DFT results

DFT-r2SCAN run on orthorhombic O6Pb2ScTa [Amm2, No. 38] finished: formation enthalpy = -2.58 eV/atom
DFT (LDA) run on tetragonal AlCo2Ta [P4/mmm, No. 123] finished: formation enthalpy = -0.46 eV/atom